First-principles data

| Compound | Symmetry | Case | Theory | Result |
|---|---|---|---|---|
| ZrNbCu$_2$Sn$_4$ | Cmm2, #35 | ordered P4mm structure | HSE06 | near-Fermi-level density of states (DOS, window half-width ≈ 0.4 eV) 0.253 states/eV per atom |
| Ti$_3$NbAl$_{12}$ | Im$\bar{3}$m, #229 | - | LAK | near-Fermi-level density of states (DOS, window half-width ≈ 0.4 eV) 0.526 states/eV per atom |
| Pt$_2$Ti$_2$MoWS$_{12}$ | C2, #5 | - | r2SCAN+rVV10 | near-Fermi-level density of states (DOS, window half-width ≈ 0.4 eV) 0.371 states/eV per atom; spin polarization P close to the Fermi level -10.25 %; largest local magnetic moment (spin contribution) 1.579 μ_B |
| TiNi$_3$Ge$_2$ | P6$_3$/mmc, #194 | -2.4% strain applied along the [0001] axis | LDA | near-Fermi-level density of states (DOS, window half-width ≈ 0.4 eV) 0.692 states/eV per atom |
| BaZn$_2$ | Imma, #74 | - | HSE06 | near-Fermi-level density of states (DOS, window half-width ≈ 0.4 eV) 0.601 states/eV per atom; Hill-averaged shear modulus G$_H$ 7.36 GPa; E$_{Hill}$ 20.24 GPa; polycrystalline Poisson's ratio ν (Hill average) 0.375; speed of sound (longitudinal, polycrystalline) 2.590 km s⁻¹; shear sound speed (polycrystalline) 1.157 km s⁻¹ |